Mg4 O7 Zn3 in No. 166 was studied in MACE-MPA-0+D3(BJ) (machine-learned potential), where its formation energy equals -2.33 eV atom⁻¹.
Bi1 Li1 Mn1 in No. 129 was studied in HSE06 (remark: not the ground state; doubtful: it includes the strain energy of another functional's geometry), where its formation energy equals -0.27 eV atom⁻¹.
Al1 As1 In4 Sb4 in No. 160 was studied in PBEsol, where its formation energy equals -0.09 eV atom⁻¹.
Within MS-B86bl, Cu4 Ru1 Ta1 in No. 216 is found to have a formation energy of -0.02 eV atom⁻¹.
Within r²SCAN, Al5 As1 N3 P1 in No. 44 is found to have a formation energy of -0.98 eV atom⁻¹.
Within LDA, C₁₂H₁₂Br₂Cl₂AgN₂ in No. 2 (remark: doubtful: it includes the strain energy of another functional's geometry) is found to have a formation energy of -0.16 eV atom⁻¹.
Co1 Ir2 Y2 in No. 71 was studied in PET-OMat-S (machine-learned potential), where its formation energy equals -0.61 eV atom⁻¹.
Within vdW-DF3-opt2, Ag3 Ba2 Se2 Te2 in No. 139 (remark: doubtful: it includes the strain energy of another functional's geometry) is found to have a formation energy of -0.74 eV atom⁻¹.
Within PBEsol, Co1 Ga4 Mn3 in No. 123 is found to have a formation energy of -0.19 eV atom⁻¹.
Within LDA, Cs1 Mn1 O2 in No. 227 (remark: doubtful: it includes the strain energy of another functional's geometry) is found to have a formation energy of -1.69 eV atom⁻¹.
Within PBEsol, K1 P2 Tl1 Zn2 in No. 164 is found to have a formation energy of -0.24 eV atom⁻¹.
Ca1 Cu1 Ru1 Si2 in No. 5 was studied in MACE-MPA-0 (machine-learned potential), where its formation energy equals -0.55 eV atom⁻¹.
Within PBEsol, Al6 As8 Ga1 Sc1 in No. 156 is found to have a formation energy of -0.45 eV atom⁻¹.
Within HSE06, Ag3 Nb1 O4 in No. 121 is found to have a formation energy of -1.20 eV atom⁻¹.
O3 S1 Si2 in No. 9 (P1 chemical order, 54% hetero-pairs) was studied in HSE06, where its formation energy equals -2.35 eV atom⁻¹.
Cd2 H2 O3 in No. 164 was studied in RPA@r2SCAN (remark: doubtful: it includes the strain energy of another functional's geometry), where its formation energy equals -1.14 eV atom⁻¹.
Within MACE-MPA-0 (machine-learned potential), C1 Hf1 V2 in No. 63 is found to have a formation energy of -0.32 eV atom⁻¹.
Within PET-OMat-S (machine-learned potential), Bi4 Co3 Ir1 Ti4 in No. 215 is found to have a formation energy of -0.32 eV atom⁻¹.
Within r²SCAN, Ga4AlN2P3 in R3m is found to have a formation energy of -0.45 eV atom⁻¹.
divanadium phosphide (V₂P) in No. 62 was studied in OFR2, where its formation energy equals -0.81 eV atom⁻¹.
Within PET-MAD-S 1.6 (machine-learned potential), Ag2 As1 Sb1 Se4 in No. 74 is found to have a formation energy of -0.14 eV atom⁻¹.
Within RPA@r2SCAN, Nb3 P2 in No. 127 is found to have a formation energy of -0.82 eV atom⁻¹.
Within MACE-MPA-0 (machine-learned potential), W5Mn3 in I4/mmm is found to have a formation energy of 0.12 eV atom⁻¹.
ZrTi5AlAs2 in Amm2 was studied in rev-vdW-DF2 (remark: doubtful: it includes the strain energy of another functional's geometry), where its formation energy equals -0.59 eV atom⁻¹.